Computed values

Compound, Symmetry, System, measured, Method, Remark, Result
Li2MgIn8, No. 123, (1 1 2) face, -, r²SCAN, -, surface energy 0.44 J/m²
Ti3SnO8, No. 65, -, -, HSE06, -, theoretical band gap 3.42 eV
La3InO6, No. 36, -, -, "HSE06, on the structure from r²SCAN, of the electrons alone, at long wavelengths", -, birefringence in HSE06 0.055; refractive index in HSE06 1.983
BiCu3Se4, I-42m, -, -, HSE06, -, net moment 0.00 μB per atom
Sb2I2F11, No. 5, -, -, r²SCAN+rVV10, -, plasma frequency along b 0.08 eV; plasma frequency along c 3.28 eV; highest plasma frequency of any direction 3.28 eV
Ti4Os5Al, No. 123, (1 1 0) face, -, r²SCAN, -, surface energy 3.07 J/m²
bismuth magnesium titanate, No. 146, -, -, r²SCAN, -, net moment 0.00 μB per atom
TaNbO5, No. 62, -, -, DD-RSH-CAM with spin-orbit coupling, -, theoretical band gap 5.57 eV
CuZn2AlS4, No. 121, -, -, "derived from AMSET without the carriers' screening of phonons (r²SCAN's bands fitted to HSE06's, with spin-orbit coupling), and from the phonons' Boltzmann equation (r²SCAN)", -, peak figure of merit with electrons at 900 K for the lattice scaled from 300 K 0.133
calcium ferrate(VI), No. 88, (1 2 3) face, -, r²SCAN, -, work function 5.40 eV
TmZr5, P-62m, -, -, r²SCAN, -, bulk modulus 85 GPa
Heusler Pd2MnAl, -, -, -, r²SCAN, -, bulk modulus 155 GPa
PbGe3, No. 115, (1 0 1) face, -, r²SCAN, -, surface energy 0.57 J/m²
BeCdGe2P4, No. 82, "temperature: 300, mass of: Cd, mass: 9.0", -, "Boltzmann equation in the hybrid HSE06, with Cd's mass set to 9", -, "share of the lattice thermal conductivity that is tunnelling between modes at 300 K by the Boltzmann equation in HSE06, with one element's mass changed 0.16 %; share of the heat-carrying phonons' scattering that is by four-phonon collisions at 300 K by the Boltzmann equation in HSE06, with one element's mass changed 5.2 %; free path beyond which half of the heat is carried at 300 K by the Boltzmann equation in HSE06, with one element's mass changed 369.0 nm; lattice thermal conductivity along a at 300 K by the Boltzmann equation in HSE06, with one element's mass changed 39.79 W/(m K); lattice thermal conductivity along b at 300 K by the Boltzmann equation in HSE06, with one element's mass changed 39.79 W/(m K); lattice thermal conductivity along c at 300 K by the Boltzmann equation in HSE06, with one element's mass changed 40.51 W/(m K)"
Ca4SiO6, R-3c, (11-20) surface, -, r²SCAN, -, surface energy 1.14 J/m²
D011 nickel trialuminide, -, -, "Young's modulus = 138 GPa (single crystal, whisker, along its axis, median)", r²SCAN, -, shear modulus 73 GPa; Young's modulus 184 GPa
aluminium monotelluride, No. 160, -, -, TASK, -, theoretical excess of the least direct gap over the band gap in TASK 1.42 eV
ordered Cu2Sn0.5Ge0.5, No. 187, -, -, HSE06 with spin-orbit coupling, -, distance between the Fermi level and the nearest Weyl or Dirac point by HSE06 0.86 eV; log10 of the conduction electrons per cm³ at 300 K by HSE06 21.66
SbSe, No. 164, -, -, r²SCAN+rVV10, -, net moment 0.00 μB per atom
ScRu4Ga3, No. 229, -, -, r²SCAN, -, energy of formation -0.44 eV per atom
RuSbO4, I41md, -, -, r²SCAN, -, theoretical band gap 0.39 eV
FeSi-type TcSi, -, (1 0 0) face, -, r²SCAN, -, work function 4.50 eV
NaYIrO4, No. 14, -, -, r²SCAN, -, volume 12.7 Å³ per atom
BiMgO3, No. 146, -, -, r²SCAN, -, net moment 0.00 μB per atom
Sr6ZrO8, No. 225, -, -, r²SCAN, -, "mean linear thermal expansion at 300 K in the full quasi-harmonic approximation by r2SCAN 11.4 10⁻⁶/K; share of the positive part of the expansion at 300 K that modes with a negative Grüneisen parameter cancel, by r2SCAN 2 %"
luzonite-type In0.75Ga0.25As, No. 215, -, -, r²SCAN+rVV10, -, "hole mass in the heaviest direction 0.45 mₑ; holes' distance to the next band at their edge 0.00 eV; holes' least distance to the next band, among the states near their edge 0.00 eV; distance from the holes' edge to the other spin's 0.00 eV"
spodumene (LiAlSi2O6), -, -, -, HSE06, without LO-TO splitting, top optical phonon 1113 cm⁻¹
Mn2Cr3O12, No. 14, -, -, HSE06, -, theoretical band gap 2.35 eV
LiBaSbS3, No. 55, -, -, r²SCAN, -, density 3.75 g/cm³; energy above competing phases -23 meV/atom; cohesive energy 3.91 eV/atom
BaCuScS3, No. 63, -, -, "r²SCAN, of the electrons alone, at long wavelengths", -, birefringence 0.275; refractive index 2.622
fluorotribromomethane, No. 62, (0 2 1) face, -, r²SCAN+rVV10, -, surface energy 0.12 J/m²
ZnInAsTe, R3m, "temperature: 300, mass of: Te, mass: 74.9", -, "Boltzmann equation in r²SCAN, with Te's mass set to 74.9", -, "mean lattice thermal conductivity at 300 K by the Boltzmann equation in r2SCAN, with one element's mass changed 12.66 W/(m K); lattice thermal conductivity in its best direction at 300 K by the Boltzmann equation in r2SCAN, with one element's mass changed 13.58 W/(m K); lattice thermal conductivity in its worst direction at 300 K by the Boltzmann equation in r2SCAN, with one element's mass changed 10.82 W/(m K); ratio of the best direction's lattice thermal conductivity to the worst's at 300 K by the Boltzmann equation in r2SCAN, with one element's mass changed 1.25; mean lattice thermal conductivity with one isotope of each element at 300 K by the Boltzmann equation in r2SCAN, with one element's mass changed 12.85 W/(m K); mean width of the phonons, as a share of their frequency, at 300 K by the Boltzmann equation in r2SCAN, with one element's mass changed 1.23 %"